First-principles data

| Crystal | Space group | Case | Functional | Effective mass of electrons [mₑ] |
|---|---|---|---|---|
| Ti4N4SO | Cm | - | PBEsol | 1.00 |
| ordered Sn0.75Si0.25O2 | R-3 | uniaxial strain ε = +2% along [11-20] | r2SCAN | 0.21 |
| CO4Si | P2 | -3.6% biaxial strain parallel to (010), zero out-of-plane strain | PBEsol | 0.58 |
| MgSe3Zn2 | Imm2 | uniaxial strain ε = +3% along [001] | GLLB-SC | 0.16 |